PBEsol+SOC gives Fe₃Al (triiron aluminide) (Fm-3m, #225) (+2% isotropic strain within the (111) plane) an electronic density of states near the Fermi level (within about 0.2 eV) of 0.897 states/eV per atom, a largest on-site spin moment of 2.352 μB and a largest single-atom μ_orb (magnitude) of 0.064 μB. As measured, unstrained Fe3Al (Fm-3m) has an ordered moment of 2.14 μB (for Fe, Fe I site).